Calculated properties

With LAK on r²SCAN geometries, we obtain for a Ga atom (bonded to 4 O and 1 H; to 4 O without the defect; 1.78 Å from the defect) at an O vacancy holding one H (charge +1; as H on metal; the missing O was bonded to 1 Ga and 2 Zn; nearest metals Zn at 2.0 Å, Ga at 2.1 Å, Zn at 2.3 Å, Ga at 2.9 Å and Ga at 3.2 Å) in non-crystalline Ga-Zn oxide of metal composition Ga:Zn = 1:1 (remark: such values missed their lab check; a learned potential made the glass; the sign means little, as η is near 1) a nuclear quadrupole coupling constant C_Q of ⁷¹Ga of 22.4 MHz. With optB88-vdW//rev-vdW-DF2, we obtain for CF2* → CF* + F* on Rh(100) (remark: not checked against measurements) a reaction energy at infinite separation of the adsorbed species of -0.86 eV. With PBEsol, we obtain for Ar diffusing interstitially in InP (path: the lowest for long-range travel, charge 0) (remark: a rival form or path lies close; the same calculation in r2SCAN missed its lab check) a minimum eigenvalue of ΔP_ij = P_ij(saddle) − ⟨P_ij(ground state)⟩, averaged over orientations, P being the elastic dipole tensor (positive for expansion) of -0.9 eV, a middle eigenvalue of ΔP = P_saddle − ⟨P_ground state⟩, with ⟨ ⟩ the average over orientations (positive for lattice expansion) of -0.4 eV and a max. principal value of the migration dipole tensor, transition state minus orientational average of the ground state (> 0 for expansion) of 8.0 eV. With RPBE//r²SCAN+rVV10, we obtain for a neutral As atom on Si's site in 4H-SiC(11-20):H surface (1.07 nm² cell) (remark: r2SCAN+rVV10 missed its lab check) a segregation energy to the outermost atomic layer referenced to the fifth, negative if favourable of -0.83 eV, a segregation energy from the fifth atomic layer to the second atomic layer (negative if favourable) of 0.07 eV, an E(layer 3) − E(layer 5), negative if segregation is favourable of 0.02 eV, a segregation energy from the fifth atomic layer to the fourth atomic layer (negative if favourable) of 0.00 eV and a segregation energy from the fifth atomic layer to the top atomic layer, with that site's H gone to the gas as ½ H2 (negative if favourable) of -2.56 eV. Calculations on an O atom (bonded to 1 In, 1 Ga and 1 Zn; 2.64 Å from the defect) at an O vacancy holding two H (charge 0; as two H on metals; the missing O was bonded to 2 In and 2 Zn; nearest metals In at 2.0 Å, Zn at 2.1 Å, Zn at 2.2 Å, In at 2.9 Å and Ga at 3.1 Å) in amorphous In-Ga-Zn oxide (In:Ga:Zn = 1:1:4) with HSE06 on r²SCAN geometries (remark: such values missed their lab check; a learned potential made the glass) yield a ¹⁷O quadrupole coupling constant (C_Q) of 5.15 MHz. Calculations on a Ga atom (bonded to 5 O; 2.51 Å from the defect) at interstitial H (charge -1; as a hydroxyl; nearest metals Zn at 2.5 Å, Ga at 2.5 Å, Zn at 2.6 Å, Ga at 2.8 Å and Ga at 3.0 Å) in non-crystalline Ga-Zn oxide of metal composition Ga:Zn = 5:1 with LAK on r²SCAN geometries (remark: such values missed their lab check; a learned potential made the glass; metals trap two of the electrons) yield a nuclear quadrupole coupling constant C_Q of ⁷¹Ga of 25.1 MHz. With r2SCAN, we obtain for a suspended (0001)-oriented film, 3.1 nm in thickness, of IrAl3 (#194) (24 atomic layers, both faces Al-terminated and cut 1.32 Å above the next Al/Ir layer) (remark: magnetic here, unlike the bulk, perhaps spuriously) a relaxed interlayer spacing d_1,2 (layers numbered from the top) of 1.195 Å, a relaxed interlayer spacing d_2,3 (layers numbered from the top) of 1.373 Å and a relaxed interlayer spacing d_3,4 (layers numbered from the top) of 1.221 Å. Calculations on the etch step (*Si)Si(OH)3 + H2O(g) → *SiH + Si(OH)4(g) (H2O breaking the last Si-Si back bond; once the site has reacted with 2 H2O) on Si0.5Ge0.5(100)-(2×1), with one H on each dimer atom (at the Si that starts bonded to O at 1.63, O at 1.64, O at 1.64 and Si at 2.35 Å, whose 2.35 Å bond breaks, 1.22 nm² cell) with transition-state theory on HSE06-D3(BJ)//r²SCAN+rVV10 (remark: r2SCAN+rVV10 missed its lab check on barriers; one random arrangement of the alloy) yield a log10 of the elementary-step rate per free surface site in s⁻¹ from the gas at p = 1 Torr and T = 25 °C of -14.7, a log10 of the elementary-step rate per free surface site in s⁻¹ from the gas at p = 1 Torr and T = 250 °C of -7.6, a log10 of the elementary-step rate per free surface site in s⁻¹ from the gas at p = 1 Torr and T = 600 °C of -3.7, a log10(k/s⁻¹) for barrier crossing from the adsorbed state at 25 °C of -10.2, a log10(k/s⁻¹) for barrier crossing from the adsorbed state at 250 °C of -0.8 and a log10(k/s⁻¹) for barrier crossing from the adsorbed state at 600 °C of 4.3.